Calculated properties

Calculations on an O atom (bonded to 2 Ga and 2 Zn; 2.76 Å from the defect) at an O vacancy (charge 0; the missing O was bonded to 2 Ga and 1 Zn; nearest metals Ga at 1.4 Å, Ga at 1.6 Å, Zn at 2.4 Å, Ga at 3.1 Å and Ga at 3.3 Å) in amorphous Ga-Zn oxide (Ga:Zn = 2:1) with r2SCAN meta-GGA (remark: such values missed their lab check; a learned potential made the glass) yield a ¹⁷O QCC (C_Q) of 2.42 MHz and an asymmetry parameter η of the electric field gradient tensor of 0.78.